compound, symmetry, case, functional, remark, surface energy [J/m²]
intermetallic Pt3Au(111), "Pm-3m, No. 221", 4.6 Å thick film, MACE-MPA-0 (machine-learned potential), -, 1.27
corundum-type titanium(III) oxide(0001), -, 9.3 Å thick film, PBE, doubtful: it includes the strain energy of another functional's geometry, 1.58
InGa2Al2P5, Imm2, "(100) surface, 7.8 Å film", PBEsol, -, 0.86
Fe3Si, Fm-3m, "(110) surface, 5.9 Å film", PBE, -, 2.20
RbGaF4, I-4m2, "(100) surface, 7.4 Å film", LDA, -, 0.06
hafnium tantalum chromium nitride HfTaCrN3, "Imm2, No. 44", "(010) surface, 8.7 Å thick film", PBEsol, -, 1.23
yttrium niobate(001), "P2/c, No. 13", 7.9 Å thick film, AM05, -, 0.96
intermetallic CoCu2(100), "I4/mmm, No. 139", 4.9 Å thick film, r²SCAN, doubtful: it includes the strain energy of another functional's geometry, 2.01